According to HSE06 on r2SCAN geometries, an O atom (bonded to 1 In, 1 Ga and 2 Zn; 3.17 Å from the defect) at an O vacancy with one H 2.3 Å away (charge -1; as H on metal; the missing O was bonded to 2 In and 1 Zn; the metals nearest to the vacant site are In at 1.6 Å, In at 1.8 Å, Zn at 2.3 Å, Zn at 2.8 Å and Zn at 3.3 Å) in amorphous In-Ga-Zn oxide (In:Ga:Zn = 2:1:2) (remark: such values missed their lab check; a learned potential made the glass; metals trap two of the electrons, and in HSE06 such forms are almost never as stable as charge +1) has a quadrupole coupling C_Q of ¹⁷O of 1.60 MHz.